Compound; Space group; Case; Functional; Remark; Result
InGaZnO4; P2/m; N on O's site next to N on O's site, with its cations ordered, in its lowest form at each charge; DFT-HSE06; "the supercell may bias an open shell's anisotropy; not checked against measurements"; "minimum eigenvalue of the elastic dipole tensor P(q = -1), electron chemical potential at the VBM (positive for a defect that expands the host) 2.9 eV; middle principal elastic dipole moment at charge -1, Fermi level at VBM (sign convention: positive expands the crystal) 4.3 eV; largest elastic dipole eigenvalue at charge -1, Fermi energy at the valence-band maximum (positive if the lattice expands) 6.1 eV"
4H-SiC; -; phosphorus-for-carbon substitution adjacent to interstitial nitrogen, in its lowest form at each charge; DFT-HSE06; not checked against measurements; "lowest eigenvalue of the elastic dipole tensor in charge state 0 (positive for lattice expansion) 19.3 eV; intermediate eigenvalue of the elastic dipole tensor in charge state 0 (positive for lattice expansion) 25.3 eV; maximum eigenvalue of the elastic dipole tensor Pij for q = 0 (positive = expansive) 48.4 eV"
HfO₂; Pca2₁; fluorine-for-oxygen substitution adjacent to a nitrogen-for-oxygen substitution, in its lowest form at each charge; DFT-r2SCAN; not checked against measurements; "lowest eigenvalue of the elastic dipole tensor in charge state 0 (positive for lattice expansion) -1.6 eV; intermediate eigenvalue of the elastic dipole tensor in charge state 0 (positive for lattice expansion) 5.1 eV; maximum eigenvalue of the elastic dipole tensor Pij for q = 0 (positive = expansive) 6.0 eV"
theta-Al2O3; C2/m; Mg on Al's site next to interstitial H, in its lowest form at each charge; HSEsol; "the pair may not be bound; not checked against measurements"; "minimum eigenvalue of the elastic dipole tensor P(q = -2), electron chemical potential at the VBM (positive for a defect that expands the host) 12.3 eV; middle principal elastic dipole moment at charge -2, Fermi level at VBM (sign convention: positive expands the crystal) 13.1 eV; largest elastic dipole eigenvalue at charge -2, Fermi energy at the valence-band maximum (positive if the lattice expands) 17.9 eV"
AlN; -; interstitial chromium, in the lowest form on its migration path; DFT-PBEsol; "a rival form or path lies close; the supercell may bias an open shell's anisotropy; not checked against measurements"; "minimum eigenvalue of the elastic dipole tensor P(q = +3), electron chemical potential at the VBM (positive for a defect that expands the host) 5.4 eV; middle principal elastic dipole moment at charge +3, Fermi level at VBM (sign convention: positive expands the crystal) 6.3 eV; largest elastic dipole eigenvalue at charge +3, Fermi energy at the valence-band maximum (positive if the lattice expands) 24.2 eV"
monoclinic ZrO₂; P2₁/c; interstitial nickel, in the lowest form on its migration path; DFT-r2SCAN; not checked against measurements; "lowest eigenvalue of the elastic dipole tensor in charge state 0 (positive for lattice expansion) 3.9 eV; intermediate eigenvalue of the elastic dipole tensor in charge state 0 (positive for lattice expansion) 5.1 eV; maximum eigenvalue of the elastic dipole tensor Pij for q = 0 (positive = expansive) 12.5 eV"
cubic BN; -; carbon-for-nitrogen substitution adjacent to a boron-site vacancy, in its lowest form at each charge; DFT-r2SCAN; not checked against measurements; "lowest eigenvalue of the elastic dipole tensor in charge state 0 (positive for lattice expansion) -0.1 eV; intermediate eigenvalue of the elastic dipole tensor in charge state 0 (positive for lattice expansion) 9.2 eV; maximum eigenvalue of the elastic dipole tensor Pij for q = 0 (positive = expansive) 9.2 eV"
diamond cubic Si; Fd-3m; N on Si's site next to a vacancy of Si, in its lowest form at each charge; DD-r2SCAN; -; "lowest eigenvalue of the elastic dipole tensor in charge state 0 (positive for lattice expansion) -37.2 eV; intermediate eigenvalue of the elastic dipole tensor in charge state 0 (positive for lattice expansion) -20.9 eV; maximum eigenvalue of the elastic dipole tensor Pij for q = 0 (positive = expansive) -3.0 eV"
C16 CuAl₂; -; ruthenium-for-copper substitution; RPBE; not checked against measurements; "algebraically smallest eigenvalue of Pij, the elastic dipole tensor (positive if the crystal expands) 1.3 eV; intermediate eigenvalue of the elastic dipole tensor (positive for lattice expansion) 1.9 eV; largest principal value of the elastic dipole tensor (positive for lattice expansion) 1.9 eV"
β-Si₃N₄; P6₃/m; oxygen-for-nitrogen substitution adjacent to a silicon antisite on the nitrogen site, in its lowest form at each charge; DFT-r2SCAN; "the supercell may bias an open shell's anisotropy; not checked against measurements"; "minimum eigenvalue of the elastic dipole tensor P(q = -1), electron chemical potential at the VBM (positive for a defect that expands the host) 11.3 eV; middle principal elastic dipole moment at charge -1, Fermi level at VBM (sign convention: positive expands the crystal) 24.1 eV; largest elastic dipole eigenvalue at charge -1, Fermi energy at the valence-band maximum (positive if the lattice expands) 46.8 eV"
MgO; -; lithium-for-magnesium substitution adjacent to a magnesium-site vacancy, in its lowest form at each charge; DD-r2SCAN; "the supercell may bias an open shell's anisotropy; not checked against measurements"; "lowest eigenvalue of the elastic dipole tensor in charge state 0 (positive for lattice expansion) -2.0 eV; intermediate eigenvalue of the elastic dipole tensor in charge state 0 (positive for lattice expansion) 6.8 eV; maximum eigenvalue of the elastic dipole tensor Pij for q = 0 (positive = expansive) 9.3 eV"
wurtzite GaN; P63mc; interstitial Ga, in its lowest form at each charge; DFT-HSE06; not checked against measurements; "minimum eigenvalue of the elastic dipole tensor P(q = +3), electron chemical potential at the VBM (positive for a defect that expands the host) 13.3 eV; middle principal elastic dipole moment at charge +3, Fermi level at VBM (sign convention: positive expands the crystal) 21.7 eV; largest elastic dipole eigenvalue at charge +3, Fermi energy at the valence-band maximum (positive if the lattice expands) 21.7 eV"
cubic diamond (C); -; yttrium at a substitutional site, in its lowest form at each charge; DD-r2SCAN; -; "lowest eigenvalue of the elastic dipole tensor in charge state 0 (positive for lattice expansion) 35.0 eV; intermediate eigenvalue of the elastic dipole tensor in charge state 0 (positive for lattice expansion) 48.5 eV; maximum eigenvalue of the elastic dipole tensor Pij for q = 0 (positive = expansive) 66.8 eV"
cubic Y₂O₃; Ia3̄; oxygen divacancy, in its lowest form at each charge; DFT-r2SCAN; "a doubtful electronic state; not checked against measurements"; "lowest eigenvalue of the elastic dipole tensor in charge state 0 (positive for lattice expansion) 0.8 eV; intermediate eigenvalue of the elastic dipole tensor in charge state 0 (positive for lattice expansion) 2.4 eV; maximum eigenvalue of the elastic dipole tensor Pij for q = 0 (positive = expansive) 3.1 eV"
bixbyite In₂O₃; -; tungsten-for-indium substitution adjacent to an indium-site vacancy, in its lowest form at each charge; DD-r2SCAN; not checked against measurements; "lowest eigenvalue of the elastic dipole tensor in charge state 0 (positive for lattice expansion) -3.2 eV; intermediate eigenvalue of the elastic dipole tensor in charge state 0 (positive for lattice expansion) 0.5 eV; maximum eigenvalue of the elastic dipole tensor Pij for q = 0 (positive = expansive) 2.7 eV"
ordered Hf₀.₅Zr₀.₅O₂; Pc; gold-for-hafnium substitution, an ordered alloy, in its lowest form at each charge; DD-r2SCAN; not checked against measurements; "minimum eigenvalue of the elastic dipole tensor P(q = -1), electron chemical potential at the VBM (positive for a defect that expands the host) -8.7 eV; middle principal elastic dipole moment at charge -1, Fermi level at VBM (sign convention: positive expands the crystal) 1.3 eV; largest elastic dipole eigenvalue at charge -1, Fermi energy at the valence-band maximum (positive if the lattice expands) 10.3 eV"
zinc-blende SiGe; F-43m; vacancy of Ge next to interstitial F, an ordered alloy, in its lowest form at each charge; DFT-r2SCAN; "the spin is unsure; not checked against measurements"; "minimum eigenvalue of the elastic dipole tensor P(q = -1), electron chemical potential at the VBM (positive for a defect that expands the host) -4.6 eV; middle principal elastic dipole moment at charge -1, Fermi level at VBM (sign convention: positive expands the crystal) -4.4 eV; largest elastic dipole eigenvalue at charge -1, Fermi energy at the valence-band maximum (positive if the lattice expands) 5.7 eV"
Cu2O; Pn-3m; interstitial H, in the lowest form on its migration path; DFT-r2SCAN; not checked against measurements; "minimum eigenvalue of the elastic dipole tensor P(q = +1), electron chemical potential at the VBM (positive for a defect that expands the host) 0.3 eV; middle principal elastic dipole moment at charge +1, Fermi level at VBM (sign convention: positive expands the crystal) 0.3 eV; largest elastic dipole eigenvalue at charge +1, Fermi energy at the valence-band maximum (positive if the lattice expands) 1.6 eV"
alpha-quartz SiO₂; -; nitrogen-for-oxygen substitution, in its lowest form at each charge; DFT-HSE06; "the supercell may bias an open shell's anisotropy; not checked against measurements"; "lowest eigenvalue of the elastic dipole tensor in charge state 0 (positive for lattice expansion) -0.4 eV; intermediate eigenvalue of the elastic dipole tensor in charge state 0 (positive for lattice expansion) 0.3 eV; maximum eigenvalue of the elastic dipole tensor Pij for q = 0 (positive = expansive) 1.7 eV"